- CaNi₃RhC (P6/mmm, #191): r²SCAN+rVV10 (remark: the magnetic order is undecided) net magnetic moment μ 0.00 μ_B/atom
- KDP (KH₂PO₄) (P-1, #2), (010) surface plane: band alignment in G0W0 (on r²SCAN's bands) ionisation energy of the most stable surface (G₀W₀) 9.36 eV, EA (G0W0, most stable surface) 0.26 eV
- MgIn₂Te₂Se₂ (C2, #5): HSE06+D3 mean atomic volume 30.3 Å^3/atom
- CdHf₄N₃ (P6₃/mmc, #194): r2SCAN net magnetic moment μ 0.00 μ_B/atom
- Sc3CuSi2 (Pnma): r²SCAN+rVV10 mean atomic volume 18.2 Å^3/atom
- sudburyite (palladium antimonide): r²SCAN+rVV10 E_f -0.43 eV/atom
- Sr₅Ru₁₉P₁₂ (P-62m, #189): r2SCAN shear elastic modulus 74 GPa, Young's modulus 196 GPa
- YSc₂O₄ (Cmcm, #63): r2SCAN bulk modulus K 184 GPa
- tetragonal yttrium orthophosphate: r2SCAN density ρ 4.25 g/cm3, energy relative to competing phases -193 meV per atom, cohesive energy E_c 6.45 eV/atom [experimental value: density = 4.307 g/cm³ (xenotime (zircon type), 299 K, X-ray density, X-ray diffraction)]
- YCu₂Al₅ (Immm, #71): r2SCAN rms Fermi velocity 7.47 10⁵ m/s, plasma frequency along the a axis 5.33 eV, plasma frequency along the b axis 4.26 eV, Drude plasma frequency for E ∥ c 4.69 eV
- Ta₂CAs (P6₃/mmc, #194): r2SCAN net magnetic moment μ 0.00 μ_B/atom
- Tb₃Cu₄Ge₄ (Immm, #71): r2SCAN E_f -0.70 eV/atom
- Ba₅Zn₆ (Cmmm, #65): r²SCAN+rVV10 mean atomic volume 32.3 Å^3/atom
- KScSe₂ (R-3m, #166): r²SCAN+rVV10 calculated E_gap 1.70 eV
- Cu₄CdZnGe₂S₈ (P-42m, #111): r2SCAN bulk modulus K 80 GPa
- (100) Ag₁₆Mg₇SnGe₈O₃₂ surface (I-4, #82): r2SCAN E_surf 0.92 J/m2